First-principles data

Formula; System; Functional; Remark; Result
the (10-15)[1-210] symmetric tilt grain boundary in hcp Hf; -; r2SCAN + Landauer transport; "this method missed its lab check; may not be converged"; "AR 2.92 fΩ m²; mean electron reflection probability 62.6 %; Landauer conductance per unit area 0.2146 ×10¹⁵ S/m²"
fcc-Ir(001)/Cl/fcc-Ir(001) with an interfacial Cl areal density of 6.8 nm⁻²; bottom-to-top order, close-packed directions parallel; PBEsol + Landauer transport; "the same calculation in r2SCAN missed its lab check on sharp joins of pure metals; an idealized interface; a lower structure may exist"; "AR 1.22 fΩ m²; mean electron reflection probability 71.4 %; Landauer conductance per unit area 0.5830 ×10¹⁵ S/m²"
the (012) twin boundary in C54 TiSi2; with a the shortest axis and c the longest; PBEsol + Landauer transport; the same calculation in r2SCAN missed its lab check on pure metals' clean boundaries; "AR 2.51 fΩ m²; mean electron reflection probability 59.4 %; Landauer conductance per unit area 0.2368 ×10¹⁵ S/m²"
bcc Mo(110) / 4 atomic planes of Mo2N (fcc metal with ordered N in half of its octahedral holes)(001) / bcc Mo(110) junction; stack listed bottom to top, 8:3:8 surface unit cells, maximum strain 3.2%, twist between close-packed rows of successive crystals 8° then 8°; LAK + Landauer transport; "the same calculation in r2SCAN missed its lab check on sharp joins of pure metals; an idealized interface; a layer is distorted or partly rebuilt; a lower structure may exist"; "AR 2.62 fΩ m²; mean electron reflection probability 74.5 %; Landauer conductance per unit area 0.2847 ×10¹⁵ S/m²"
Σ17 (530)[001] symmetric tilt grain boundary in bcc Ta; -; PBEsol + Landauer transport; the same calculation in r2SCAN missed its lab check; "AR 0.612 fΩ m²; mean electron reflection probability 52.1 %; Landauer conductance per unit area 0.8511 ×10¹⁵ S/m²"
the fcc Rh(001) / fcc Ir(001) junction; listed from the bottom up, strained by up to 0.6%, close-packed rows parallel; LAK + Landauer transport; "the same calculation in r2SCAN missed its lab check; an idealized interface"; "AR 0.0839 fΩ m²; R̄ (incident from bottom Rh) 22.1 %; average reflection probability R for electrons incident from the upper Ir side 8.77 %; Landauer conductance per unit area 1.842 ×10¹⁵ S/m²"
bcc W Σ3[1-10](11-1)/(-1-15) ATGB; -; r2SCAN + Landauer transport; this method missed its lab check; "AR 1.21 fΩ m²; average electron reflection coefficient, incident from the (11-1) grain 50.0 %; average electron reflection coefficient, incident from the (-1-15) grain 51.9 %; Landauer conductance per unit area 0.4209 ×10¹⁵ S/m²"
non-symmetric 54° GB on (-10 -3 -1)_1/(9 4 -3)_2 in the θ phase of CuAl2; -; r2SCAN + Landauer transport; "this method missed its lab check on pure metals' clean boundaries; may not be converged"; "AR 1.04 fΩ m²; average electron reflection coefficient, incident from the (-10 -3 -1) grain 49.2 %; average electron reflection coefficient, incident from the (9 4 -3) grain 49.4 %; Landauer conductance per unit area 0.4738 ×10¹⁵ S/m²"
Rh/HfN/Rh via interface, fcc Rh(111) on both sides, with 4 atomic planes of rock-salt HfN(001); bottom-to-top order, 5:3:5 commensurate interface supercell (surface cells per layer), max. strain 1.9%, layer-to-layer twist of close-packed rows 14°, then 14°, top electrode twinned with respect to the bottom one; r2SCAN + Landauer transport; "this method missed its lab check on sharp joins of pure metals; an idealized interface; it has moments that may be an artifact"; "AR 22.6 fΩ m²; mean electron reflection probability 98.0 %; Landauer conductance per unit area 0.04344 ×10¹⁵ S/m²"
Σ9 (110)/(-7-78)[1-10] asymmetric tilt grain boundary in bcc Mo; -; PBEsol + Landauer transport; the same calculation in r2SCAN missed its lab check; "AR 0.958 fΩ m²; average electron reflection coefficient, incident from the (110) grain 53.0 %; average electron reflection coefficient, incident from the (-7-78) grain 54.9 %; Landauer conductance per unit area 0.5631 ×10¹⁵ S/m²"
the Σ13 (510)[001] symmetric tilt grain boundary in rock-salt TiN; -; PBEsol + Landauer transport; the same calculation in r2SCAN missed its lab check on pure metals' clean boundaries; "AR 1.97 fΩ m²; mean electron reflection probability 69.4 %; Landauer conductance per unit area 0.3519 ×10¹⁵ S/m²"
the hcp Ru(0001) / 4 atomic planes of hcp Re(0001) / hcp Ru(0001) junction; listed from the bottom up, strained by up to 1.3%, close-packed rows parallel; r2SCAN + Landauer transport; "this method missed its lab check on sharp joins of pure metals; an idealized interface"; "AR 0.485 fΩ m²; mean electron reflection probability 44.5 %; Landauer conductance per unit area 0.9168 ×10¹⁵ S/m²"